{"compound": "Ru on a Co site at the Σ5 (310)[001] symmetric tilt grain boundary of CaF2-type CoSi2", "system": "Co substitutional site, 0.2 Å off the boundary plane, 1 solute/0.89 nm²", "method": "r2SCAN meta-GGA", "remark": "not checked against measurements", "energy change on moving the solute from a substitutional site in bulk CoSi2 to the segregation site [eV]": -1.03}
{"compound": "Si(OH)3-F + H3O⁺(aq) (acid hydrolysis, Si–F cleavage)", "system": "with 2 extra explicit water molecules and 1 M etchant, via an associative route", "method": "PBE0-D3(BJ)/SMD//B3LYP-D4", "remark": "this method missed its lab check; probably too high, as the hydronium must stay beside the bond", "largest free energy barrier at 25 °C measured from the reactants or any preceding minimum [kJ/mol]": 88.6, "log10 of the reaction rate per bond in 1/s from the Eyring equation at 25 °C with 1 M etchant": -2.7}
{"compound": "bare Cu(111)", "system": "surface Cu atom (bonded to 9 Cu, and to Cl and Ta of the adsorbate; 0.1 Å above the adsorbate-free surface's top heavy atom; one of 3 alike) beside the adsorbed product of the step TaCl5 → TaCl4* + Cl*, coverage 1.14 per nm²", "method": "r²SCAN ΔSCF on r²SCAN+rVV10 geometries", "remark": "its lab check passed, but had no case like this; the product may have lower forms", "binding energy of the Cu 2p3/2 photoemission line (zero at the Fermi level, calibrated using one measured line) [eV]": 932.64, "Cu 2p3/2 core-level shift with respect to the substrate line [eV]": -0.16, "Cu 2p3/2 initial-state shift vs. the substrate line [eV]": -0.19, "core-hole screening contribution to the Cu 2p3/2 BE shift relative to the substrate signal [eV]": 0.03}
{"compound": "transition state of the gas-phase abstraction TiCpCl3 + GeH3 → TiCpCl2 + GeH3Cl", "system": "via the spin-doublet route", "method": "ωB97X-D3(BJ)", "summed atomic spin populations Σρ_spin of the reactant 1 fragment": 0.29}
{"compound": "gallium zinc oxide (amorphous, 1 Ga per 1 Zn)", "system": "Ga atom (bonded to 3 O and 2 H; to 4 O without the defect; 1.70 Å from the defect) at an O vacancy holding two H (charge 0; as two H on metals; the missing O was bonded to 2 Ga and 1 Zn; nearest metals Ga at 1.7 Å, Ga at 2.0 Å, Zn at 2.4 Å, Zn at 3.0 Å and Zn at 3.3 Å)", "method": "r2SCAN meta-GGA", "remark": "not checked against measurements; a learned potential made the glass; with the core hole its sign may differ", "initial-state ΔBE(Ga 1s) vs. the Ga mean in the defect-free film [eV]": -0.06, "initial-state gallium 1s core-electron binding energy minus that of the same atom without the defect [eV]": 0.42}
{"compound": "clean Ru(10-10) single-crystal surface", "system": "ordered monolayer of the carboxylic acid C5H10O2 (R-COOH → RCOO* + ½ H2, R = butyl), 3.49 molecules per square nanometre, with 2 in the computational cell", "method": "optB88-vdW on rev-vdW-DF2 geometries", "remark": "this kind of calculation missed its lab check; such changes were mostly too negative; noisy by about 0.05 eV", "work function change upon coating [eV]": -1.25}
{"compound": "amorphous mixed oxide of indium, gallium and zinc in the atomic proportions 1:1:4", "system": "In atom (neighbours O at 2.10, 2.11, 2.12, 2.18 and 2.19 Å; nearest metal Zn at 3.03 Å; 5.19 Å from the defect) at an O vacancy with one H 2.5 Å away (charge 0; as H on metal; the missing O was bonded to 1 In, 1 Ga and 2 Zn; the metals nearest to the vacant site are Ga at 1.8 Å, Zn at 2.1 Å, In at 2.4 Å, Zn at 2.5 Å and Ga at 3.3 Å)", "method": "r2SCAN meta-GGA", "remark": "a learned potential made the glass; this form is never the stable one in HSE06", "s-projected atomic spin population (PAW sphere) [electrons]": 0.001, "p component of the local spin magnetization in the PAW sphere [electrons]": 0.001, "d-orbital spin population in the atom's PAW sphere [electrons]": 0.001}
{"compound": "diamond cubic Si", "space_group": "Fd-3m", "system": "Au on Si's site next to interstitial Li, net spin 1 μB at charge -1 and 0 μB at charge -2", "method": "HISS", "remark": "such barriers missed their lab check, and real ones can be far lower", "electron capture barrier E_b (classical, CCD, initial charge state q = -1) [eV]": 0.00, "Marcus electron-capture barrier, q = -1 [eV]": 0.00}
{"compound": "gallium zinc oxide (amorphous, 5 Ga per 1 Zn)", "system": "Zn atom (bonded to 4 O; 3.07 Å from the defect) at interstitial H (charge +1; as a hydroxyl; nearest metals Ga at 2.3 Å, Zn at 2.3 Å, Ga at 2.6 Å, Ga at 2.7 Å and Ga at 2.8 Å)", "method": "r2SCAN meta-GGA", "remark": "such values missed their lab check; a learned potential made the glass; includes a lasting rearrangement of the glass", "⁶⁷Zn quadrupole coupling C_Q (eQV_zz/h) [MHz]": 20.2, "electric field gradient asymmetry parameter": 0.48}
{"compound": "3C-SiC (space group F-43m) doped with 1.5×10²¹ cm⁻³ Tl occupying 3.12% of the Si sites", "system": "neutral dopants arranged periodically, fixed undoped r2SCAN cell, without spin-orbit interaction", "method": "r2SCAN meta-GGA", "remark": "not checked against measurements; its carriers are neither clearly free nor bound; the valence band edge is ill-defined", "calculated mean energy of the majority-spin in-gap impurity band above the valence band maximum [eV]": 0.09, "calculated lowest energy of the dopant-induced majority-spin band in the gap, referenced to the top of the valence band [eV]": -0.04, "calculated highest energy of the dopant-induced gap band in the majority spin channel with respect to the VBM [eV]": 0.20, "occupancy of the majority-spin in-gap impurity band [%]": 98, "in-gap IB weight on Tl (majority spin, ↑) [%]": 12, "combined contribution of the sites adjacent to the Tl dopant to the spin-majority defect band in the gap [%]": 29}
{"compound": "indium zinc oxide (amorphous, 5 In per 1 Zn)", "system": "In atom (bonded to 6 O; 3.62 Å from the defect) at an O vacancy (charge +2; the missing O was bonded to 4 In; nearest metals In at 2.1 Å, In at 2.4 Å, In at 2.6 Å, In at 3.1 Å and In at 3.1 Å)", "method": "LAK on r²SCAN geometries", "remark": "such values missed their lab check, which had only other elements; a learned potential made the glass", "¹¹⁵In NQCC (C_Q) [MHz]": -229}
{"compound": "wurtzite ZnO", "space_group": "P6_3mc", "system": "Al on the Zn site adjacent to N on the O site, most favourable atomic arrangement for each defect charge", "method": "DD-r²SCAN", "remark": "the pair may not be bound; not checked against measurements", "relaxation volume in charge state +1 with the Fermi level at the valence band maximum [Å³]": -0.3, "ΔV_rel (q = +1, E_F = E_C) [Å³]": 2.2, "sensitivity of the defect formation energy to biaxial tensile strain in the (001) plane, charge state +1, electron chemical potential at the VBM [meV/%]": -53, "rate of change of formation energy with axial tensile strain, stress applied along [100] only, charge +1, electron chemical potential at the valence band maximum [meV/%]": -15}
{"compound": "layered hexagonal (held flat) AlN with Ca on 8.33% of the cation sites and Zr on 8.33% of the cation sites", "system": "clamped to the wurtzite phase's (0001) plane at +2% biaxial strain, one quasi-random Al40Ca4Zr4N48 cell", "method": "r²SCAN+rVV10", "average QTAIM atomic charge of Al [e]": 2.51, "average QTAIM atomic charge of Ca [e]": 1.37, "average QTAIM atomic charge of Zr [e]": 2.31, "average QTAIM atomic charge of N [e]": -2.40}
{"compound": "near-interface V_S–Cl defect in an a-SiO2/ML MoS2 stack", "system": "1.5 Å from interface 1, on the MoS2 monolayer side", "method": "TASK", "remark": "one site in one model; the same calculation in HSE06 missed its lab check", "ε(+1/0) − E_VBM (monolayer MoS2) [eV]": 1.32}
{"compound": "interstitial C near the interface between nitrided SiO2 and the polar faces of 4H-SiC", "system": "0.6 Å into the amorphous SiO2 from interface 2, the C face, (000-1), of 4H-SiC against nitrided SiO2, bonded to 2 C at charge +2, bonded to 1 C + 3 Si at charge -2", "method": "r2SCAN meta-GGA", "remark": "one site in one model; shallow levels aren't counted; includes a wider rearrangement of the stack; its rebonding leaves an atom further out short of a bond; the defect moves or rebonds away from this site", "q(E_F = E_VBM), 4H-SiC [e]": 1, "equilibrium charge state at E_F = E_C in 4H-SiC [e]": 0.00}
{"compound": "AlOs", "space_group": "Pm-3m", "system": "Ta diffusion by exchange with a vacancy, on the Al sublattice, in a pair with one Al vacancy", "method": "r2SCAN meta-GGA", "Bader atomic charge of tantalum in the transition-state configuration [e]": 1.47, "μ(Ta) at the transition state [μB]": 0, "transition-state relaxation volume [Å³]": 5.8, "minimum Ta-Os distance at the transition state [Å]": 2.46}